First-principles data

TiTeSe (space group P3m1), (0001) surface
functional: r²SCAN+rVV10
specific surface energy: 0.18 J m-2